Calculated properties

RPBE-D3//r2SCAN+rVV10 predicts that SiHMe3 adsorbed on bare GaN(10-10) (molecularly adsorbed at 1.01 per nm²) (remark: not checked against measurements; at best metastable, as a reacted form is lower in r2SCAN+rVV10) has an electronic adsorption energy ΔE_ads, exothermic negative of -0.80 eV.

HISS predicts that oxygen vacancy (V_O) in amorphous indium silicon oxide with In:Si = 5:1 (site mean, E_F set to the CBM, μ = ½E(O₂)) (remark: a learned potential made the glass; not checked against measurements) has a formation energy in charge state +2 of 3.73 eV.

r2SCAN+rVV10//rev-vdW-DF2 gives N adatom on Mo(110) precovered with 3.6 PF₃ per nm² (supercell area of 1.12 nm²) (remark: the same calculation in rev-vdW-DF2 missed its lab check on clean surfaces) a formation energy referenced to gas-phase NH₃ and H₂ of -0.89 eV and an adsorption energy difference from the bare surface (positive if weaker) of 0.06 eV.

detailed balance with unit sticking on rev-vdW-DF2 gives Al(CH3CH(CH2)CH3)2(Me-amd) adsorbed on Al-terminated RuAl(100) (Me-amd: N,N'-dimethylacetamidinate) (remark: this method missed its lab check on binding energies) a log10 of the desorption rate constant in s⁻¹ at 200 °C of 1.7.

PBEsol on rescaled r2SCAN geometries gives O trapped at a vacancy of Mo in MoP (P-6m2) (O next to 2 Mo and 4 P, including the vacancy's formation, O taken from O2 gas, removed Mo referred to the pure element) (remark: not checked against measurements) a solution energy E_sol excluding zero-point energy of 1.61 eV and a ZPE-corrected solution energy (ZPE from r2SCAN) of 1.64 eV.

optB88-vdW//rev-vdW-DF2 gives CO on the (211) surface of iridium precovered with 9.1 oxygen atoms per nm² (supercell area of 1.09 nm²) (remark: the same calculation in rev-vdW-DF2 missed its lab check on clean surfaces; the layer has a lower arrangement that the search missed; the search may have missed a lower arrangement of the layer) an adsorbate binding energy (negative = attractive) of -1.81 eV and an adsorption energy difference from the bare surface (positive if weaker) of 0.59 eV.

LC-ωPBE-D3(BJ)/SMD//B3LYP-D4 predicts that the cleavage of the Si–N bond by H₃PO₄ in water for the SiF₃-N(CH₃)SiH₃ cluster model of SiCN (associative pathway, 3 additional explicit waters, etchant concentration 1 mol/L) (remark: this method missed its lab check) has a free energy of the pre-reaction complex with respect to the isolated reactants at 25 °C of 30.3 kJ mol⁻¹, an activation free energy from the separated reactants to the first transition state (Si–O bond formation) at 25 °C of 38.4 kJ mol⁻¹, a relative free energy ΔG of the adduct IM1 at 25 °C (separated reactants taken as zero) of 15.4 kJ mol⁻¹, a relative Gibbs energy of TS2 (hydrogen transfer, 25 °C, separated reactants as zero) of 27.4 kJ mol⁻¹, a relative Gibbs energy of the adduct INT2 (25 °C, separated reactants as zero) of -17.8 kJ mol⁻¹ and a TS3 free energy referenced to the free reactants (Si-O bond making, 25 °C) of 7.2 kJ mol⁻¹.

r2SCAN molecular dynamics gives the recoil ejection of Mg from the surface of pristine (100) facet of MgO (initial kinetic energy 16.2 eV on the Mg atom 0.04 Å beneath the highest atom (Mg-O bonds to the surface: 5), velocity 25° from the outward normal at a random open azimuth, 1.41 nm² cell, 0 K, one trajectory) a kinetic energy of Mg along the surface normal at t = 5.62 fs of 12.34 eV, a kinetic energy of Mg along the surface normal at t = 10.74 fs of 10.69 eV, a kinetic energy of Mg along the surface normal at t = 16.34 fs of 8.54 eV, a kinetic energy of Mg along the surface normal at t = 22.65 fs of 6.36 eV, a kinetic energy of Mg along the surface normal at t = 29.8 fs of 4.69 eV and a kinetic energy of Mg along the surface normal at t = 39.22 fs of 3.30 eV.

DD-PBE0 on r2SCAN geometries predicts that interstitially incorporated Ge in H-containing amorphous SiBCN (8% H) (lowest-energy site per supercell, averaged over supercells) (remark: not checked against measurements; the glass is a bond-switching model; the guest binds to a flaw of the glass in some cells; a charge between them is left out, as it didn't stay on the guest) has a (0/2+) level relative to the valence band maximum of 1.66 eV.

rev-vdW-DF2 gives an ordered monolayer of the thiol C2H6S (R-SH → RS* + ½ H2, R = ethyl) on bare Pt(111) surface (molecules packed at 3.75 per nm², 1 to a cell) (remark: this kind of calculation missed its lab check; such changes were mostly too negative) a change in work function after coating (Δφ) of -2.10 eV.

HISS gives a regular Si–O bond near the SiO₂/Si₀.₅Ge₀.₅(001) interface, with the Si₀.₅Ge₀.₅ strained to Si (0.8 Å into the amorphous SiO2 from interface 1, total charge 0, reaction: among the atoms of Si-O + H2O, a step that breaks O-H and forms Si-O, Si-O and O-H) (remark: one path at one site in one model; not checked against measurements) a formation energy of the initial state from the neutral site and gas-phase H₂O of -0.13 eV and a final-state energy on the reaction path, measured from the unreacted neutral site and isolated H₂O of 1.33 eV.

r2SCAN with half a core hole gives an O atom (of a hydroxyl; neighbours Ga at 1.91 Å (which has 4 O), Ga at 1.95 Å (5 O); H at 1.016 Å; 1.02 Å from the defect) at interstitial H (charge +1; as a hydroxyl; nearest metals Ga at 2.3 Å, Ga at 2.5 Å, In at 2.7 Å, In at 3.1 Å and In at 3.3 Å) in amorphous indium gallium oxide with an atomic In:Ga ratio of 2:1 (remark: such values missed their lab check; a learned potential made the glass; includes a lasting rearrangement of the glass) a ΔE_onset (O K-edge XAS, relative to the same atom without the defect) of 1.48 eV and a ΔE_centroid (O K-edge XAS, relative to the same atom without the defect) of 1.83 eV.

DFT (r2SCAN) predicts that the recoil ejection of SiCl3 from the surface of initially bare Si(100), with buckled dimers (p(2×2)), then modified (added Cl: 13.5 per nm²) (kick along the outward normal to the group SiCl3 as a whole, which has 1 Si-Si bond to the surface and whose Si lies 1.88 Å below the highest atom, 1.18 nm² cell at 0 K) has a length of its Si-Si bond to the surface (before the kick) of 2.38 Å, a ⟨d(Si-Cl)⟩ within the group before the kick of 2.03 angstrom and an initial net Bader charge of the group of 0.01 e.

DFT (r2SCAN) predicts that a nearest-neighbor Fᵢ–Mg_Si pair in 4H-SiC (4H polytype, charge -1, C1 but nearly Cs symmetry, local vibrational mode: the highest of 6 found about its light atoms, mainly a stretch of C-F) (remark: the structure changed as it relaxed; further local modes may be missing) has a harmonic frequency ω of 1033 cm^-1, a harmonic wavenumber ν̃ of the ²⁶Mg-labelled defect (²⁶Mg replacing ²⁴Mg) of 1032 cm^-1 and a harmonic LVM frequency ω with ¹³C instead of ¹²C at one C neighbor 1.43 Å from the defect F atom of 1017 cm^-1.

HISS gives interstitial oxygen close to the interface between Al₂O₃ and GaN(0001) (3.8 Å into the amorphous Al2O3 from interface 1, the Ga face, (0001), of GaN against Al2O3, bonded to 2 Al + 1 Ga at charge 0, bonded to 2 Al + 1 Ga at charge -2) (remark: one site in one model; a metastable level in HSE06; includes a wider rearrangement of the stack; the defect moves or rebonds away from this site; the same calculation in HSE06 missed its lab check) a thermodynamic charge transition level ε(-1/-2) referenced to the GaN valence band maximum of 0.77 eV.

LAK on r2SCAN geometries gives an O atom (bonded to 2 In and 2 Ga; 3.72 Å from the defect) at an O vacancy (charge 0; the missing O was bonded to 1 In and 2 Ga; nearest metals Ga at 1.6 Å, Ga at 1.6 Å, In at 2.3 Å, Ga at 3.5 Å and Ga at 3.8 Å) in amorphous In-Ga-Zn oxide (In:Ga:Zn = 2:3:1) (remark: such values missed their lab check; a learned potential made the glass) an electric quadrupole coupling constant C_Q of the O-17 nucleus of 2.55 MHz.

r2SCAN on HSE06 geometries gives Li_Ga in monoclinic Ga₂O₃ (charge -1, spin 1/2, on the Ga site with 4 O at a mean 1.84 Å, about Cs symmetry, nucleus: Ga with 6 O at 1.84 to 2.13 Å, 4.3 Å from the atom with the most spin, mean of 2 alike) (remark: the isotropic part lacks core polarization; in a test radical the isotropic part was over 25% off the all-electron value) a gallium-69 contact hyperfine constant of -8.48 MHz and an anisotropic part (A∥ − a_iso)/2 of the ⁶⁹Ga hyperfine interaction of 0.25 MHz.

optB86b-vdW on r2SCAN geometries predicts that vacancy-assisted La migration in tetragonal IrO₂ (P4₂/mnm) (on the Ir sublattice, in a pair with one Ir vacancy) (remark: the same calculation in r2SCAN missed its lab check; a structure wasn't relaxed in its final electronic state) has an activation energy of diffusion at a fixed vacancy concentration of 3.33 eV.

DFT-LDA predicts that a CuInP2S6-type monolayer of AgBiP2S6 (uniform polarization reversal at fixed lattice) (remark: not checked against measurements) has a ΔE_sw of 27.77 meV per 10-atom cell.

DFT (r2SCAN) predicts that N diffusing interstitially in tetragonal NbAl₃ (I4/mmm) (remark: not checked against measurements) has a classical energy barrier to three-dimensional migration (no ZPE) of 1.40 eV and a zero-point-corrected energy barrier to three-dimensional migration of 1.38 eV.

B3LYP-D4/C-PCM gives the second intermediate state on the reaction path for Si–O bond rupture by HF in water-solvated SiF₃-OSiH₃ (cluster model for SiO₂) (4 further explicit waters, etchant at 1 mol/L, associative path; at this point: adduct) a length of the Si–O bond to the leaving group of 1.758 angstrom.

HSE06 ΔSCF on r2SCAN+rVV10 geometries predicts that a W atom (in C10H24N3O3W; bonded to 3 N, and to O of the surface) of the adsorbed product of the step O-W(NtBu)2(NMe2)* + O3 → O-W(NtBu)2(NMeCH2-OOOH)* (earlier: W(NtBu)2(NMe2)2 binds at O-H and loses NMe2 as HNMe2) on (101)-oriented α-cristobalite SiO₂ with a single-silanol surface concentration of 4.9 × 10¹⁴ cm⁻² (surface concentration Γ = 0.61 nm⁻²) (remark: not checked against measurements; the product may have lower forms; less sure for a transition metal in a compound) has a core-level W 4f7/2 binding-energy shift (relative to W bonded to 4 N in gaseous W(NtBu)2(NMe2)2) of 1.20 eV.

optB88-vdW//rev-vdW-DF2 predicts that cleavage of SiH₃Cl* into SiH₂Cl* + H* on a tetragonal MoSi₂(112) slab terminated by Si and pre-covered by 4.0 N(CH₃)₂ per nm² (supercell area of 1.24 nm²) (remark: the same calculation in rev-vdW-DF2 missed its lab check on clean surfaces' barriers) has a barrier height from the adsorbed reactant to the transition state of 0.78 eV, a reverse barrier height, E_b,rev, from products at infinite separation on the surface of 1.27 eV and a transition-state energy referenced to the vapour-phase reactant of 0.36 eV.

ωB97M-V//r2SCAN+rVV10 gives the reaction PH3(g) → PH2* + H* (dissociative adsorption; PH2 goes to the Ga atom and H to the P atom) at two bonded surface atoms (bare Ga and bare P) on bare GaAs(110) (1.35 nm² supercell) (remark: not checked against measurements) an adsorption energy before reaction (negative if bound) of -0.80 eV and an E_rxn (product vs. separated reactants) of -0.88 eV.